Computed values

low quartz (silicon(IV) oxide), F–F defect pair (F<sub>O</sub>–F<sub>O</sub>), charge +1, spin 1/2, about C1 symmetry, nucleus: O with 2 Si at 1.60 to 1.63 Å, 1.6 Å from the atom with the most spin
functional: r²SCAN on HSE06 geometries
remark: this charge is never the stable one; in a test radical the isotropic part was over 25% off the all-electron value
isotropic part of the ¹⁷O hyperfine tensor: -50.0 MHz
oxygen-17 anisotropic hyperfine constant b, defined by A∥ = a + 2b: -5.06 MHz